Simulation summary

Formula & Symmetry & System & Theory & Remark & ω_max(Γ) [cm^-1] \\
\hline
SnSb2S2Te2 & - & sheet & DFT (PBEsol) & without LO-TO splitting & 237 \\
MgCdCl4 & - & sheet & r2SCAN meta-GGA & without LO-TO splitting & 328 \\
SnSiGe2O8 & P2/m, No. 10 & +1.12% [001]/[010] shear strain & DFT (PBE) & without LO-TO splitting & 814 \\
PtCo3SiGe3 & Pm, No. 6 & - & MACE-MPA-0 (machine-learned potential) & without LO-TO splitting & 355 \\
hcp titanium & - & - & GFN1-xTB (tight binding) & without LO-TO splitting & 307 \\
Cd2BeS2Se & P3m1, No. 156 & - & DFT (PBE) & without LO-TO splitting & 589 \\
wolframite-type gallium tantalate & P2/c, No. 13 & - & DFT (PBEsol) & without LO-TO splitting & 823 \\
Co3Sn3Si & Cm, No. 8 & - & PET-OMat-S (machine-learned potential) & without LO-TO splitting & 345 \\